Calculated properties

Si–Si bond cleavage in the silicon cluster model Si(SiH3)F2-SiH3 by HF with HCl in aqueous solution, microsolvated by 3 additional waters, 1 M etchant with its components preassociated, direct no-adduct channel other than the lowest identified; DLPNO-CCSD(T)/CBS//B3LYP-D4 plus ωB97M-V/SMD solvation (remark: this method missed its lab check); Gibbs free energy barrier at 25 °C (largest rise from the reactants or any preceding minimum) 112.9 kJ mol⁻¹
the aqueous cleavage of the Si-O bond of Si(OSiH3)2F-OSiH3 (a cluster model of SiO2) by HF2⁻, 3 further explicit waters, etchant at 1 mol/L, associative path; r2SCAN-D4/SMD//B3LYP-D4 (remark: this method missed its lab check; B3LYP-D4 and ωB97M-V disagree, so the saddle may be misplaced); Gibbs free energy barrier at 25 °C (largest rise from the reactants or any preceding minimum) 38.7 kJ mol⁻¹; log10 k (Eyring, per bond, k in s⁻¹, 25 °C, 1 M etchant) 6.0
reaction in water of the OH⁻ anion with the silicon nitride model compound Si(NH2)F2-NHSiH3 to break the Si–N bond, 1 M etchant, 3 more waters treated explicitly, associative channel; DLPNO-CCSD(T)/CBS//B3LYP-D4 plus ωB97M-V/SMD solvation (remark: this method missed its lab check; ωB97M-V's Si-N barriers are far below those from measured etch rates); Gibbs free energy barrier at 25 °C (largest rise from the reactants or any preceding minimum) 55.6 kJ mol⁻¹; log10 k (Eyring, per bond, k in s⁻¹, 25 °C, 1 M etchant) 3.1
HF2⁻-mediated Si–O bond scission in aqueous Si(OH)3-OAl(OH)2(H2O) (a molecular model of aluminum silicate), 1 M etchant, 3 more waters treated explicitly, associative channel; LC-ωPBE-D3(BJ)/SMD//B3LYP-D4 (remark: this method missed its lab check; the metal has fewer neighbors than in many solids, so may react far more easily than its film; the metal may hold too few waters; forms with a further bridge, which can be much lower, were left out); Gibbs free energy barrier at 25 °C (largest rise from the reactants or any preceding minimum) 53.4 kJ mol⁻¹; log10 k (Eyring, per bond, k in s⁻¹, 25 °C, 1 M etchant) 3.4
breaking of the Ge-O bond of Ge(OH)3-OH with H3PO4 as the aqueous etchant, 1 M etchant, 3 more waters treated explicitly, associative channel; r2SCAN-D4/SMD//B3LYP-D4 (remark: this method missed its lab check); Gibbs free energy barrier at 25 °C (largest rise from the reactants or any preceding minimum) 23.3 kJ mol⁻¹; log10 k (Eyring, per bond, k in s⁻¹, 25 °C, 1 M etchant) 8.7
Ti-N bond-breaking reaction in wet etching of an oxidized titanium nitride surface (modeled as the cluster Ti(OH)3-NHTi(OH)3) by aqueous H2PO4⁻, 3 additional explicit water molecules, 1 M etchant, pathway in which the metal first binds the incoming group; r2SCAN-D4/SMD//B3LYP-D4 (remark: this method missed its lab check; the metal has fewer neighbors than in many solids, so may react far more easily than its film; the metal may hold too few waters; ωB97M-V's barriers on metals are below measured ones; forms with a further bridge, which can be much lower, were left out); Gibbs free energy barrier at 25 °C (largest rise from the reactants or any preceding minimum) 22.1 kJ mol⁻¹; log10 k (Eyring, per bond, k in s⁻¹, 25 °C, 1 M etchant) 8.9
aqueous cleavage of the Si-C bond of Si(OH)3-C2H5 (a cluster model of a low-k film, as made or after a plasma) by water, 3 further explicit waters, in pure water, dissociative path; ωB97M-V/C-PCM//B3LYP-D4 (remark: this method missed its lab check); Gibbs free energy barrier at 25 °C (largest rise from the reactants or any preceding minimum) 210.6 kJ mol⁻¹; log10 of the reaction rate per bond in 1/s from the Eyring equation for pure water at 25 °C -24.1
Si–F bond-breaking reaction of Si(SiH3)3–F, a cluster model for Si following halogen-based etching, with OH⁻(aq), no further explicit waters, etchant at 1 mol/L, associative path; PBE0-D3(BJ)/SMD//B3LYP-D4 (remark: this method missed its lab check; with so few waters the separated reactants lie too high, so the etchant seems too reactive); Gibbs free energy barrier at 25 °C (largest rise from the reactants or any preceding minimum) 32.1 kJ mol⁻¹; log10 k (Eyring, per bond, k in s⁻¹, 25 °C, 1 M etchant) 7.2
aqueous oxidation of the Si-Si bond of Si(SiH3)(PH2)(OH)-SiH3 (a cluster model of silicon with phosphorus) by HO2⁻, 1 M etchant, +3 explicit H2O, multi-step oxidation; LC-ωPBE-D3(BJ)/SMD//B3LYP-D4 (remark: this method missed its lab check); Gibbs free energy barrier at 25 °C (largest rise from the reactants or any preceding minimum) 61.4 kJ mol⁻¹; log10 k (Eyring, per bond, k in s⁻¹, 25 °C, 1 M etchant) 2.0
the aqueous cleavage of the Si-Si bond of SiH3-SiH3 (a cluster model of silicon) by F⁻, 3 further explicit waters, etchant at 1 mol/L, associative path; ωB97M-V/SMD//B3LYP-D4 (remark: this method missed its lab check); Gibbs free energy barrier at 25 °C (largest rise from the reactants or any preceding minimum) 86.0 kJ mol⁻¹; log10 k (Eyring, per bond, k in s⁻¹, 25 °C, 1 M etchant) -2.3; base-10 logarithm of the second-order rate constant per bond in L/(mol·s) from the Eyring equation at 25 °C and infinite dilution -2.3
aqueous-phase reaction in which peroxyacetic acid oxidizes the Si–H bond of the silicon model cluster Si(SiH3)(OH)2–H, 1 M etchant, +3 explicit H2O, multi-step oxidation; PBE0-D3(BJ)/SMD//B3LYP-D4 (remark: this method missed its lab check); Gibbs free energy barrier at 25 °C (largest rise from the reactants or any preceding minimum) 84.0 kJ mol⁻¹; log10 k (Eyring, per bond, k in s⁻¹, 25 °C, 1 M etchant) -1.9
B-O bond breaking by aqueous HF etchant in a B(OH)F-OSi(OH)3 cluster model of BSG (borosilicate glass), 1 M etchant, 3 more waters treated explicitly, associative channel; LC-ωPBE-D3(BJ)/SMD//B3LYP-D4 (remark: this method missed its lab check); Δ‡G at 25 °C (greatest increase from the reactants or any preceding local minimum, counting those off the path) 54.2 kJ mol⁻¹; log10 k (Eyring, per bond, k in s⁻¹, 25 °C, 1 M etchant) 3.3